DFT results

1. cubic SrVO3 in Pm-3m, cubic: r2SCAN formation energy -3.0 eV/atom
2. LuPt5 in P6/mmm: PBEsol formation energy -0.6 eV/atom
3. Sb3Al2N3P2 in Cm, monoclinic: optB88-vdW (remark: doubtful: it includes the strain energy of another functional's geometry) formation energy -0.2 eV/atom
4. HfGa2F8 in C2/m, monoclinic: PET-MAD-S 1.6 (machine-learned potential) formation energy -3.2 eV/atom
5. PtCu6 in Fmmm: PBEsol formation energy 0.0 eV/atom
6. Sr2Ca2Sb2Se in I4/mmm, tetragonal: r2SCAN formation energy -1.4 eV/atom
7. Pd3Zn in Fm-3m, cubic: RPA@r²SCAN formation energy -0.4 eV/atom
8. CdZn3GeO6 in R3m, rhombohedral: r2SCAN formation energy -1.4 eV/atom
9. MgCu2SiS2TeSe in Cc: MS2 (remark: doubtful: it includes the strain energy of another functional's geometry) formation energy -0.4 eV/atom
10. Sc2InTe in R-3m, rhombohedral: r2SCAN formation energy -0.8 eV/atom
11. Ba2Ni3PdP8 in P-4m2, tetragonal: HSE06 (remark: doubtful: it includes the strain energy of another functional's geometry) formation energy -0.7 eV/atom
12. InSbS3 in Cmc2_1, orthorhombic: SevenNet-l3i5+D3(BJ) (machine-learned potential) formation energy -0.5 eV/atom
13. Au2GaSe3 in Cc, monoclinic: LDA (remark: doubtful: it includes the strain energy of another functional's geometry) formation energy 0.0 eV/atom
14. Mo2Ge3 in C2/m: N12 (remark: doubtful: it includes the strain energy of another functional's geometry) formation energy -0.2 eV/atom
15. Sc2Pd2Sn in P4/mbm: MS-PBEl (remark: doubtful: it includes the strain energy of another functional's geometry) formation energy -0.9 eV/atom
16. B2Al5P7 in R3m, rhombohedral: LDA (remark: doubtful: it includes the strain energy of another functional's geometry) formation energy -0.3 eV/atom
17. BaLi4Sb2 in R-3m, rhombohedral: PBEsol formation energy -0.8 eV/atom
18. Ti3NbZn8 in P3m1, trigonal: PET-OMat-S (machine-learned potential) formation energy -0.2 eV/atom
19. Hf2TaWCr8 in P-4m2, tetragonal: AM05 formation energy -0.1 eV/atom
20. manganese thiogallate (MnGa2S4) in P-3m1, trigonal: r²SCAN+rVV10 (remark: not the ground state) formation energy -1.0 eV/atom
21. Mo2VS6 in C2/m, monoclinic: r²SCAN+rVV10 formation energy -0.9 eV/atom
22. MgCdHgSe3 in C222_1, orthorhombic: r²SCAN+D4 (remark: doubtful: it includes the strain energy of another functional's geometry) formation energy -0.8 eV/atom
23. RuIrNi2Al4 in Pmm2, orthorhombic: WC (remark: doubtful: it includes the strain energy of another functional's geometry) formation energy -0.7 eV/atom
24. CoNi2Ga3 in P4/mmm, tetragonal: RPA@r²SCAN formation energy -0.3 eV/atom